Compound & Space group & System & Theory & Remark & Result \\
\hline
hydroxylated α-Al2O3(0001), with 15.3 bridging OH per nm² & - & band of the Al-O stretch of O bonded to two Al and Hf (mixed with the Hf-O stretch of O bonded to two Al and Hf; one mode per cell) at the reacting site before the step O-H* + O-Hf(OH)3* → (O)2Hf(OH)2* + H2O (earlier: HfCl4 binds at O-H and loses Cl as HCl, then H2O replaces the grafted group's Cl with OH, releasing HCl (three times)), 1.4 nm² cell & r²SCAN+rVV10 & - & d$_{avg}$ of the bonds involved in the stretching mode 1.801 Å; k$_{∥}$ (Cartesian, interatomic, along the bond) 10.0 eV/Å²; portion of the band attributable to the stated motion 50 % \\
HfZrO4 & Pc & La on Zr's site next to a vacancy of O, polar orthorhombic phase, Hf and Zr in alternate (001) planes, charge 0, spin 1/2, on the O site with 1 Hf and 2 Zr at a mean 2.11 Å, about C1 symmetry, nucleus: Hf with 7 O at 2.03 to 2.26 Å, 3.51 Å from the atom with the most spin & hybrid DFT (HSE06) & the isotropic part lacks core polarization & Hf-177 isotropic HFCC 21.8 MHz; ¹⁷⁷Hf anisotropic hyperfine parameter b (A∥ = a + 2b) 0.69 MHz \\
zinc-blende gallium phosphide & - & Ga-site Li, charge -1, spin 1/2, about C3v symmetry, nucleus: P with 4 Ga at 2.36 to 2.38 Å, 3.75 Å from the atom with the most spin, mean of 3 alike & PBEsol on HSE06 geometries & the isotropic part lacks core polarization; in a test radical the isotropic part was over 25% off the all-electron value & isotropic ³¹P hyperfine coupling constant 20.5 MHz; ³¹P anisotropic hyperfine coupling constant b (A∥ = a + 2b) 16.6 MHz \\
one additional O atom incorporated in an amorphous Mo$_{36}$Si$_{18}$N$_{46}$ matrix & - & mean over cells, most stable site half filled in equilibrium with ideal triplet O2 gas & DFT (r2SCAN) & not checked against measurements; a most stable site has a host atom moved to another place, and a lower one may have been missed; a learned potential made the glass & log₁₀[p$_{gas}$(25 °C)/bar] -108.8; log₁₀[p$_{gas}$(100 °C)/bar] -85.0; log₁₀[p$_{gas}$(400 °C)/bar] -42.9 \\